Computed values

[HISS] O vacancy near the interface of a SiO2 layer on the polar faces of GaN, 3.6 Å inside the a-SiO2 layer, measured from interface 1 with the Ga-face (0001) of GaN, site bonded to 2 Si atoms (remark: one site in one model; a metastable level in HSE06; a nearby site is lower; a lower state of another sort isn't counted; not converged with the cell's size; the same calculation in HSE06 missed its lab check): Et − Ev (+2/+1), GaN = 3.02 eV